Calculated properties

Calculations on the reaction CH3OH* → CH3* + OH* on Mo(110) precovered with 2.3 acac per nm² (1.75 nm² cell, acac: acetylacetonate) with harmonic transition-state theory on rev-vdW-DF2 (remark: this method missed its lab check on clean surfaces' barriers; the layer has a lower arrangement that the search missed; the barrier may be too low, as DFT didn't follow the whole path) yield a base-10 logarithm of the forward reaction rate constant in s⁻¹ at 200 °C of 2.8, a base-10 logarithm of the forward reaction rate constant in s⁻¹ at 300 °C of 4.8, a base-10 logarithm of the forward reaction rate constant in s⁻¹ at 400 °C of 6.3 and a log10(s_r) at 300 °C, with s_r the reactive sticking coefficient without blocking by the layer of -5.1.